Task: estimate the RPBE + a wind-force scattering model result for the hop of a host Zr atom into an adjacent Zr vacancy in orthorhombic AlZr in Cmcm, No. 63 (3.36 Å jump with fractional vector 0.5, -0.18, 0.5) (remark: the same calculation in r2SCAN missed its lab check; its sign is often wrong in transition metals).
Answer: electron-wind coefficient K, the wind's effective charge times the resistivity (negative if pushed along the electron flow) (current along the jump) 168 μΩ cm

Q: What does r²SCAN + a wind-force scattering model give for the hop of a host Mo atom into an adjacent Mo vacancy in tetragonal Mo₅Si₃ in I4/mcm, No. 140 (2.86 Å jump with fractional vector 0, 0.15, -0.5, from the 16k Mo site to an equivalent one) (remark: this method missed its lab check; its sign is often wrong in transition metals)?
A: The electron-wind coefficient K, the wind's effective charge times the resistivity (negative if pushed along the electron flow) (current along the jump) is -220 μΩ cm, the electron-wind coefficient K, the wind's effective charge times the resistivity (negative if pushed along the electron flow) (current along c) is -268 μΩ cm and the electron-wind coefficient K, the wind's effective charge times the resistivity (negative if pushed along the electron flow) (current across c) is -88 μΩ cm.

Task: estimate the PBEsol + a wind-force scattering model result for the hop of a host Al atom into an adjacent Al vacancy in orthorhombic AlHf in Cmcm, No. 63 (4.18 Å jump with fractional vector 1, 0.14, 0.5) (remark: the same calculation in r2SCAN missed its lab check; another atom leaves its site on the way; its sign is often wrong in transition metals).
Answer: electron-wind coefficient K, the wind's effective charge times the resistivity (negative if pushed along the electron flow) (current along the jump) -53 μΩ cm

Q: What does LAK + a wind-force scattering model give for the vacancy-mediated jump of one Hf solute atom into an adjacent vacant Cu site in cubic Cu in Fm3̄m, No. 225 (2.53 Å jump with fractional vector 0, 0.5, 0.5) (remark: the same calculation in r2SCAN missed its lab check; may depend on the cell's size)?
A: The electron-wind coefficient K, the wind's effective charge times the resistivity (negative if pushed along the electron flow) (current along the jump) is -190 μΩ cm.

Q: What does PBEsol + a wind-force scattering model give for the vacancy-mediated jump of one Mg solute atom into an adjacent vacant Mo site in cubic Mo in Im3̄m, No. 229 (2.73 Å jump with fractional vector 0.5, 0.5, 0.5) (remark: the same calculation in r2SCAN missed its lab check; the calculated sign isn't robust; its sign is often wrong in transition metals)?
A: The electron-wind coefficient K, the wind's effective charge times the resistivity (negative if pushed along the electron flow) (current along the jump) is 20 μΩ cm.

Task: estimate the RPBE + a wind-force scattering model result for the vacancy-mediated jump of one Cu solute atom into an adjacent vacant Nb site in cubic Nb in Im3̄m, No. 229 (2.86 Å jump with fractional vector 0.5, 0.5, 0.5) (remark: the same calculation in r2SCAN missed its lab check; its sign is often wrong in transition metals).
Answer: electron-wind coefficient K, the wind's effective charge times the resistivity (negative if pushed along the electron flow) (current along the jump) 43 μΩ cm

Task: estimate the LAK + a wind-force scattering model result for the hop of a host Zr atom into an adjacent Zr vacancy in cubic AlZr₃ in Pm3̄m, No. 221 (3.1 Å jump with fractional vector 0.5, 0, 0.5) (remark: the same calculation in r2SCAN missed its lab check; its sign is often wrong in transition metals).
Answer: electron-wind coefficient K, the wind's effective charge times the resistivity (negative if pushed along the electron flow) (current along the jump) 51 μΩ cm

Task: estimate the PBEsol + a wind-force scattering model result for the vacancy-mediated jump of one Mo solute atom into an adjacent vacant Au site in cubic Au in Fm3̄m, No. 225 (2.92 Å jump with fractional vector 0, 0.5, 0.5) (remark: the same calculation in r2SCAN missed its lab check; the functionals differ widely; not relaxed in its magnetic state; may depend on the cell's size).
Answer: electron-wind coefficient K, the wind's effective charge times the resistivity (negative if pushed along the electron flow) (current along the jump) -455 μΩ cm

Q: What does LAK + a wind-force scattering model give for the vacancy-mediated jump of one Ga solute atom into an adjacent vacant Ru site in hexagonal Ru in P6₃/mmc, No. 194 (2.64 Å jump with fractional vector 0.33, 0.67, 0.5) (remark: the same calculation in r2SCAN missed its lab check; its sign is often wrong in transition metals)?
A: The electron-wind coefficient K, the wind's effective charge times the resistivity (negative if pushed along the electron flow) (current along the jump) is 68 μΩ cm.

Q: What does r²SCAN + a wind-force scattering model give for the jump of one host Al atom into a neighboring Al vacancy in Cu2Al3 in P-3m1 (2.8 Å jump with fractional vector 0.33, 0.67, 0.3, from the 2d Al site to an equivalent one) (remark: this method missed its lab check)?
A: The electron-wind coefficient K, the wind's effective charge times the resistivity (negative if pushed along the electron flow) (current along the jump) is -69 μΩ cm, the electron-wind coefficient K, the wind's effective charge times the resistivity (negative if pushed along the electron flow) (current along c) is -31 μΩ cm and the electron-wind coefficient K, the wind's effective charge times the resistivity (negative if pushed along the electron flow) (current across c) is -84 μΩ cm.

Task: estimate the LAK + a wind-force scattering model result for the jump of one solute Sn atom into a neighboring W vacancy in W in Im-3m (2.74 Å jump with fractional vector 0.5, 0.5, 0.5) (remark: the same calculation in r2SCAN missed its lab check; its sign is often wrong in transition metals).
Answer: electron-wind coefficient K, the wind's effective charge times the resistivity (negative if pushed along the electron flow) (current along the jump) 31 μΩ cm

Q: What does PBEsol + a wind-force scattering model give for the jump of one host Ti atom into a neighboring Ti vacancy in TiSi2 in Fddd (3.19 Å jump with fractional vector 0.25, 0.25, -0.25, with a the shortest axis and c the longest) (remark: the same calculation in r2SCAN missed its lab check; its sign is often wrong in transition metals)?
A: The electron-wind coefficient K, the wind's effective charge times the resistivity (negative if pushed along the electron flow) (current along the jump) is -391 μΩ cm.